DFT results

| formula | case | method | remark | initial-state contribution to the defect-induced W 4f binding-energy shift ΔE_B of an individual atom 2.1 Å from the defect center (algebraically lower of 2 distinct shifts at that distance) [eV] | defect-induced initial-state W 4f binding-energy shift for one atom 2.1 Å from the defect center (higher-valued of 2 site types at that distance) [eV] | initial-state shift in the 4f binding energy of one tungsten atom caused by the defect centered 2.2 Å away [eV] | initial-state shift in the 4f binding energy of one hafnium atom caused by the defect centered 2.2 Å away [eV] | initial-state shift in the 4f binding energy of one hafnium atom caused by the defect centered 2.4 Å away [eV] | initial-state shift in the 1s binding energy of one oxygen atom caused by the defect centered 2.7 Å away [eV] |
|---|---|---|---|---|---|---|---|---|---|
| m-HfO2(010) sandwiched by W(110) electrodes | C on O's site (1.4 Å outside the electrode's outer plane; nearest its centre are C at 0.0 Å, W at 2.1 Å and W at 2.1 Å) in a stack | PBEsol on r2SCAN geometries | atoms' shifts narrowly missed their lab check; one small model of the interface; atoms move off their sites | -0.05 | 0.03 | 0.11 | -0.43 | -0.03 | -0.11 |